DFT results

Co₄Pt₅Cu in P4/mmm, No. 123 by PBEsol -> total magnetic moment per atom 0.9 μB/atom
Pt2SSe3, sheet by TM -> calculated widest band gap in the vicinity of the Fermi level 1.560 eV, calculated occupied-unoccupied gap 1.560 eV
Fr₄Zn₂Cd₂SbAs₃ in Imm2, No. 44 by HSE06 -> calculated band-gap energy 0.0 eV
Co₄Pd₃Pt₃Ni₂ in P1, No. 1 by HSE06 (remark: doubtful: it includes the strain energy of another functional's geometry) -> energy of mixing ΔE_mix (reference states: Co₂Pd₃Ni and Co₂Pt₃Ni, both in space group Cm) 2.973 meV/atom
MgHg2Te3 in Imm2 by r2SCAN -> average volume per atom 35 Å³/atom
Ru₆IrAg in P4/mmm, No. 123, neutral missing Ag atom, 32 atoms/cell by PBEsol -> N(E) within ~0.4 eV of EF 1.238 states/eV per atom
V₄NiGa in Cmmm, No. 65, (010) slab, 12.4 Å thin film by WC -> electron work function 4.7 eV
K4CdBi2 in R-3m, (11-20) surface, 15.2 Å film by HSE06 -> calculated lowest direct bandgap 0.607 eV